First-principles data

Q: What does DFT-LDA give for monoclinic Pb6Sn6S8TeSe3 (Cm) (remark: doubtful: it includes the strain energy of another functional's geometry)?
A: The formation energy is -0.49 eV/atom.

Q: What does r²SCAN give for Hf2ZrCo (Cmc21)?
A: The formation energy is -0.15 eV/atom.

Task: estimate the DFT-LDA result for a sheet of In2ZrSe3 (P21/m) (1 layer) (remark: doubtful: it includes the strain energy of another functional's geometry).
Answer: formation energy -0.76 eV/atom

Task: estimate the DFT-LDA result for monoclinic Cs4IrS4 (C2/m) (remark: not the ground state; doubtful: it includes the strain energy of another functional's geometry).
Answer: formation energy -1.00 eV/atom

Task: estimate the r²SCAN result for orthorhombic SrSc2S3O (Cmc21).
Answer: formation energy -2.55 eV/atom

Q: What does r²SCAN give for monoclinic In8N4P2SbAs (Cm)?
A: The formation energy is 0.03 eV/atom.

Q: What does MACE-MPA-0 (machine-learned potential) give for tetragonal Ti2AgAu3Ga2 (P4mm)?
A: The formation energy is -0.23 eV/atom.

Task: estimate the rVV10 result for hexagonal Ba6GaSb2 (P-62m) (remark: doubtful: it includes the strain energy of another functional's geometry).
Answer: formation energy -0.69 eV/atom

Task: estimate the SG4 result for tetragonal Ca2Sc2Sb2P (I4/mmm) (remark: doubtful: it includes the strain energy of another functional's geometry).
Answer: formation energy -1.05 eV/atom

Q: What does DFT-LDA give for CoI3 (R-3) (remark: doubtful: it includes the strain energy of another functional's geometry)?
A: The formation energy is -0.53 eV/atom.

Q: What does HSE give for scheelite lanthanum niobate?
A: The formation energy is -3.34 eV/atom.

Q: What does PET-OMat-S (machine-learned potential) give for monoclinic Al3Ga5C6 (Pm)?
A: The formation energy is 0.28 eV/atom.